Calculated properties

r2SCAN+rVV10 predicts that the reaction SiCl4 → SiCl3* + Cl* on dehydrated a-SiO<sub>2</sub> (1.4 free OH nm⁻², strained and exposed Si) (1.45 nm² cell) (remark: this method missed its lab check on barriers; one patch of a glass that a learned potential made; the slab has a lower form) has a transition-state energy relative to the adsorbed state of 1.00 eV and a transition-state energy referenced to the reactants at infinite separation of 0.43 eV.